First-principles data

gaseous TaCl(NH2), name: amidochlorotantalum; B2GP-PLYP-D3(BJ)//ωB97X-D3(BJ) (remark: a ground state's spin is unsure); relative electronic energy of the quartet state (doublet = 0): 0.00 eV
gaseous ZrMeCl⁻, doublet, anion of: chloro(methyl)zirconium; r²SCAN-D4//ωB97X-D3(BJ); relative electronic energy of the quartet state (doublet = 0): 0.12 eV
gaseous MoOCl(NEt2)⁻, doublet, anion of: chloro(diethylamido)oxomolybdenum; r²SCAN-D4//ωB97X-D3(BJ); relative electronic energy of the quartet state (doublet = 0): 0.11 eV
gaseous CoCp(C2H4)2⁺, doublet, cation of: (cyclopentadienyl)bis(ethylene)cobalt; r²SCAN-D4//ωB97X-D3(BJ); relative electronic energy of the quartet state (doublet = 0): 0.81 eV
gaseous TiCl(OMe)⁻, doublet, anion of: chloro(methoxo)titanium; B2GP-PLYP-D3(BJ)//ωB97X-D3(BJ) (remark: spin-contaminated); relative electronic energy of the quartet state (doublet = 0): 0.42 eV
gaseous RhCl2(NH2)⁻, doublet, anion of: amidodichlororhodium; PBE0-D3(BJ)//ωB97X-D3(BJ); relative electronic energy of the quartet state (doublet = 0): 0.48 eV
gaseous WCp(CO)(NO)⁺, doublet, cation of: carbonyl(cyclopentadienyl)(nitrosyl)tungsten; PBE0-D3(BJ)//ωB97X-D3(BJ); relative electronic energy of the quartet state (doublet = 0): 0.34 eV
gaseous Ir(NMe2)⁺, doublet, cation of: (dimethylamido)iridium; ωB97M-V//ωB97X-D3(BJ) (remark: a ground state's spin is unsure); relative electronic energy of the quartet state (doublet = 0): 0.09 eV
gaseous TiCl2(NH3)⁻, doublet, anion of: amminedichlorotitanium; PBE0-D3(BJ)//ωB97X-D3(BJ) (remark: a ground state's spin is unsure); relative electronic energy of the quartet state (doublet = 0): 0.08 eV
gaseous MoCp2Br2⁻, doublet, in loosely held pieces, anion of: dibromobis(cyclopentadienyl)molybdenum; PBE0-D3(BJ)//ωB97X-D3(BJ); relative electronic energy of the quartet state (doublet = 0): 0.44 eV
gaseous WF4⁻, doublet, anion of: tungsten tetrafluoride; r²SCAN-D4//ωB97X-D3(BJ); relative electronic energy of the quartet state (doublet = 0): 0.19 eV
gaseous Ti(NMe2)(OH)⁻, doublet, anion of: (dimethylamido)(hydroxo)titanium; ωB97M-V//ωB97X-D3(BJ); relative electronic energy of the quartet state (doublet = 0): 0.46 eV
gaseous IrH2F⁺, doublet, cation of: fluorodihydridoiridium; r²SCAN-D4//ωB97X-D3(BJ); relative electronic energy of the quartet state (doublet = 0): 0.64 eV
gaseous Ru(CO)(PMe3)⁻, doublet, anion of: carbonyl(trimethylphosphine)ruthenium; r²SCAN-D4//ωB97X-D3(BJ); relative electronic energy of the quartet state (doublet = 0): 0.35 eV
gaseous RuF2Cl2⁺, doublet, cation of: dichlorodifluororuthenium; r²SCAN-D4//ωB97X-D3(BJ); relative electronic energy of the quartet state (doublet = 0): 0.00 eV
gaseous WCpH⁻, doublet, anion of: (cyclopentadienyl)hydridotungsten; PBE0-D3(BJ)//ωB97X-D3(BJ); relative electronic energy of the quartet state (doublet = 0): 0.17 eV